PBE run on ordered In₀.₅Al₀.₅P₀.₅Sb₀.₅ (space group R3m), (112̄0)-oriented surface, 6.5 Å thick film finished: valence band maximum below the vacuum level = 5.07 eV
PBEsol run on zinc-blende aluminum nitride, (110)-oriented surface, 7.8 Å thick film finished: valence band maximum below the vacuum level = 5.47 eV [experiment: AlN (P63mc): ionisation energy = 9.5 eV (air-exposed epitaxial film, unchanged after sputter and anneal, synchrotron ARUPS)]
HSE06 run on Cd₃SSeTe (space group P3m1), (112̄0)-oriented surface, 8.7 Å thick film finished: valence band maximum below the vacuum level = 6.09 eV
WC run on cubic boron nitride, (110)-oriented surface, 7.7 Å thick film finished: valence band maximum below the vacuum level = 6.74 eV
r2SCAN run on 2H-germanium carbide, (101̄0)-oriented surface, slab thickness 11.3 Å, H-passivated finished: valence band maximum below the vacuum level = 4.48 eV
HSE06@PBE run on ordered InSe₀.₅S₀.₅ (space group P3m1), two-dimensional structure, layer count 1 (remark: doubtful) finished: valence band maximum below the vacuum level = 6.78 eV
PBE run on ordered In₀.₆Ga₀.₄As₀.₈Sb₀.₂ (space group Imm2), (100)-oriented surface, 6.4 Å thick film finished: valence band maximum below the vacuum level = 4.64 eV
PBEsol run on geikielite (MgTiO3) (space group R-3), (11-20) surface, 7.6 Å film finished: valence band maximum below the vacuum level = 6.88 eV